DFT results

## the aqueous cleavage of the Si-O bond of Si(OH)3-OB(OH)3⁻ (a cluster model of borosilicate glass) by HF with H3PO4, 3 further explicit waters, etchant at 1 mol/L, its parts already together, associative path
ωB97M-V/SMD//B3LYP-D4 results
remark: this method missed its lab check
overall free-energy barrier ΔG‡ (25 °C, largest climb from the reactants or any earlier minimum): 53.8 kJ mol⁻¹
decadic logarithm of the Eyring–Polanyi rate per bond in s⁻¹ at 25 °C with the pre-formed etchant complex at 1 mol dm⁻³: 3.4

## Ge–Si bond oxidation by aqueous H2O2/HF in the GeH(OH)2-SiH3 cluster model of SiGe, microsolvated with 3 more H2O, 1 mol/L etchant, pre-formed etchant complex, alternative route, oxidation in several steps
r2SCAN-D4/SMD//B3LYP-D4 results
remark: this method missed its lab check; ωB97M-V's barriers for Ge and SiGe are far above those from measured etch rates
overall free-energy barrier ΔG‡ (25 °C, largest climb from the reactants or any earlier minimum): 60.8 kJ mol⁻¹

## aqueous-phase HF attack cleaving the B–O linkage of a B(OH)2-OSi(OH)3 cluster representing borosilicate glass, plus 6 explicit H2O, etchant conc. 1 M, proceeding associatively
PBE0-D3(BJ)/SMD//B3LYP-D4 results
remark: this method missed its lab check
overall free-energy barrier ΔG‡ (25 °C, largest climb from the reactants or any earlier minimum): 43.5 kJ mol⁻¹
log10 of the Eyring rate constant per bond (s⁻¹) at 25 °C and 1 M etchant: 5.2

## water-only wet step that hydrolyses the Si-O bond of Si(CH2Cl)(CH3)2-OSiH3 (silylated oxide or low-k film cluster model), model with 3 extra explicit waters, reacting associatively in pure water
ωB97M-V/SMD//B3LYP-D4 results
remark: this method missed its lab check
overall free-energy barrier ΔG‡ (25 °C, largest climb from the reactants or any earlier minimum): 134.1 kJ mol⁻¹
per-bond log10 TST rate (rate in s⁻¹) in water alone at T = 25 °C: -10.7